First-principles data

Os + Tl system (two neutral atoms in free space), lowest electronic state found, head-on collision, by centre-of-mass energy
functional: scalar-relativistic LDA
remark: not checked against measurements
r_min at 300 eV: 1.032 Å
r_min at 1000 eV: 0.787 Å
r_min at 3000 eV: 0.594 Å

Re + Tl system (two neutral atoms in free space), lowest electronic state found, head-on collision, by centre-of-mass energy
functional: scalar-relativistic r2SCAN
remark: not checked against measurements
r_min at 300 eV: 1.031 Å
r_min at 1000 eV: 0.785 Å
r_min at 3000 eV: 0.592 Å

Sn + Ta system (two neutral atoms in free space), lowest electronic state found, head-on collision, by centre-of-mass energy
functional: scalar-relativistic CCSD(T)
remark: not checked against measurements; lacks spin-orbit coupling, which matters here
r_min at 100 eV: 1.241 Å

P + Fe system (two neutral atoms in free space), lowest electronic state found, head-on collision, by centre-of-mass energy
functional: scalar-relativistic CCSD(T)
remark: not checked against measurements; a point of its curve is missing
r_min at 10 eV: 1.349 Å

an isolated pair of neutral Hf and Hg atoms, lowest electronic state found, head-on collision, by centre-of-mass energy
functional: scalar-relativistic ωB97M-V
remark: not checked against measurements
r_min at 1000 eV: 0.772 Å
r_min at 3000 eV: 0.585 Å